First-principles data

Crystal, Space group, System, Method, Result
trigonal Co2PdNi3, No. 156, -3% biaxial strain in the (0001) plane, EAM (force field), E_strain 25.34 meV per atom; average in-plane stress (tensile positive) -12.42 GPa
YSc2InN4, I4/mmm, +2.25% shear strain between [110] and [001], PET-MAD-S 1.6+D3(BJ) (machine-learned potential), E_strain 2.457 meV per atom; tangential stress 2.854 GPa
TiWN, P3m1, +1.5% uniaxial strain along [0001], PET-OMAD-S (machine-learned potential), E_strain 2.100 meV per atom; uniaxial stress (tension positive) 3.917 GPa
CuPt-ordered InGaSb2, No. 160, "+2% biaxial strain in the (0001) plane, other dimensions held", PET-OMat-S (machine-learned potential), E_strain 7.642 meV per atom; average in-plane stress (tensile positive) 1.725 GPa
hexagonal LiBaBi, No. 189, "+2% uniaxial strain along [0001], other dimensions held", PBE+D3, E_strain 2.364 meV per atom; uniaxial stress (tension positive) 1.093 GPa
monoclinic Nb3AsP2, No. 5, +0.8% biaxial strain in the (100) plane, DFT (PBEsol), E_strain 2.355 meV per atom; average in-plane stress (tensile positive) 2.849 GPa
monoclinic GeO2, No. 15, +1% biaxial strain in the (001) plane, DFT (PBEsol), E_strain 0.353 meV per atom; average in-plane stress (tensile positive) 0.687 GPa
AlGaP2, P3m1, +1% biaxial strain in the (0001) plane, PET-MAD-S 1.6 (machine-learned potential), E_strain 2.372 meV per atom; average in-plane stress (tensile positive) 1.835 GPa
willemite-II Si3N4, No. 220, "+1.5% uniaxial strain along [111], other dimensions held", DFT (PBEsol), E_strain 3.343 meV per atom; uniaxial stress (tension positive) 7.714 GPa
orthorhombic Ga2SiO5, No. 62, -2% biaxial strain in the (010) plane, DFT (PBE), E_strain 7.348 meV per atom; average in-plane stress (tensile positive) -4.501 GPa
Nb4Te3SSe4, -, "sheet, +3.2% uniaxial strain along a shortest lattice vector, other dimensions held", DFT-LDA, E_strain 6.928 meV per atom; uniaxial stress (tension positive) 2.232 N/m
BaAg2ZrTe4, Cmm2, +3% uniaxial strain along [100], r2SCAN meta-GGA, E_strain 2.468 meV per atom; uniaxial stress (tension positive) 0.739 GPa